First-principles data

[r2SCAN+rVV10//rev-vdW-DF2] iPr-dad adsorbed on Co/Si-terminated CoSi(100), iPr-dad: 1,4-diisopropyl-1,4-diazabutadiene (remark: the same calculation in rev-vdW-DF2 missed its lab check on binding energies; the energy of spin polarization is rev-vdW-DF2's; the slab's lower magnetic state isn't used): harmonic free energy of adsorption at 10 Pa (200 °C) = -1.60 eV, harmonic free energy of adsorption at 10 Pa (300 °C) = -1.27 eV, harmonic free energy of adsorption at 10 Pa (400 °C) = -0.95 eV
[transition-state theory on HSE06-D3(BJ)//r2SCAN+rVV10] amorphous SiO2 with 1.4 free OH per nm², etch step (*O)3Si(OH) + HF(g) + H2O(g) → (*O)3SiF + H2O(g) + H2O(g) (HF replacing OH, with H2O as the proton's relay), at the Si that starts bonded to O at 1.62, O at 1.64, O at 1.64 and O at 1.66 Å, whose 1.62 Å bond breaks, 1.45 nm² cell (remark: r2SCAN+rVV10 missed its lab check on barriers; a lower adsorbed state, with the proton already passed, may exist; one patch of a glass that a learned potential made; one site of one small amorphous model; other bonds change too; the products lie above the transition state; the surface is metastable, as it has a lower form): log10 of the rate constant of crossing the barrier in s⁻¹ (from the adsorbed state, 25 °C) = 1.0, log10 of the rate constant of crossing the barrier in s⁻¹ (from the adsorbed state, 250 °C) = 5.6, log10 of the rate constant of crossing the barrier in s⁻¹ (from the adsorbed state, 600 °C) = 8.0
[optB88-vdW//rev-vdW-DF2] the reaction CHNH2* → CHNH* + H* on Al/Sc-terminated Al3Sc(111) (remark: not checked against measurements): reaction energy (each species adsorbed separately) = -0.29 eV
[PBEsol + non-self-consistent spin-orbit coupling on rescaled r2SCAN geometries] tantalum metal (space group No. 229), isolated [110] wire in vacuum, 0.63 nm in diameter,, 8 atoms per repeat (remark: functionals differ widely on its moments; its moments gain little, and may vanish with more k-points): density of states at the Fermi level = 1.12 states/(eV atom)
[scalar-relativistic CCSD(T)] an isolated pair of neutral C and Mo atoms, lowest electronic state found, relative to the separate atoms (remark: not checked against measurements): interaction energy (1.5 Å apart) = -3.903 eV
[DD-PBE0 on HSE06 geometries] indium(III) phosphide, P interstitial (P_{i}), charge 0, spin 1/2, about Cs symmetry, nucleus: P with 1 P at 2.13 Å and 3 In at 2.52 to 2.62 Å, 2.13 Å from the atom with the most spin (remark: the isotropic part lacks core polarization): isotropic ³¹P hyperfine coupling a = 1.85 MHz, axial ³¹P hyperfine coupling b (A∥ = a + 2b) = 70.3 MHz
[harmonic transition-state theory on r2SCAN+rVV10//rev-vdW-DF2] the reaction CF3CHCHC(CF3)O* → CF3CCHC(CF3)O* + H* on Al-terminated θ-CuAl2(001) (remark: the same calculation in rev-vdW-DF2 missed its lab check on barriers; the surface itself rearranges): log10 of the backward rate constant in s⁻¹ (300 °C, per site at unit coverages) = 6.7
[optB88-vdW//rev-vdW-DF2] (CH3)3CN adsorbed on Mo(110) already carrying 9.1 O adatoms per square nanometre, 1.75 nm² cell (remark: the same calculation in rev-vdW-DF2 missed its lab check on clean surfaces; the clean surface's cell may differ in width): change in adsorption energy from the clean surface (positive if weaker) = 0.35 eV